DFT results

1. CeIrGe in Pnma: DFT-r2SCAN absorption of a small sphere in water (400 to 700 nm) 14 μm²/μm³, absorption of a small sphere in water (700 to 1350 nm) 4.9 μm²/μm³
2. K<sub>4</sub>Np<sub>3</sub>TiS<sub>8</sub> in R-3m: r2SCAN+rVV10 formation energy -1.83 eV per atom
3. MnCr<sub>3</sub>Te<sub>8</sub> in R-3m: r2SCAN+rVV10 log moment slope with log volume 0.46, hydrostatic bulk modulus 33.3 GPa
4. Cu3PtO6 in P1: r2SCAN+U mean Bader charge (Cu) 1.33 e, mean Bader charge (Pt) 1.74 e, mean Bader charge (O) -0.95 e
5. Ir<sub>5</sub>Ga in Cmmm: DFT-r2SCAN plasma frequency 4.17 eV, rms Fermi velocity 3.45 ×10⁵ m/s, resistivity times mean free path 10.8 ×10⁻¹⁶ Ω m², lowest plasma frequency 3.26 eV, highest plasma frequency 4.59 eV, resistivity times mean free path along best axis 8.81 ×10⁻¹⁶ Ω m²
6. CuMnSbS<sub>4</sub> in Imma: DFT-r2SCAN (remark: metallic, and in good metals electrons carry most of the heat) bulk over shear modulus 2.64, longitudinal sound speed 5.08 km/s, transverse sound speed 2.55 km/s, mean sound speed 2.86 km/s, Debye temperature 315 K, minimum lattice thermal conductivity 0.78 W/(m K)
7. Ta3Nb3Pd2 in C2/m: DFT-r2SCAN density 12.4 g/cm³
8. MnVAsO<sub>6</sub> in P-31c: r2SCAN+U energy above hull 67 meV/atom, density 4.87 g/cm³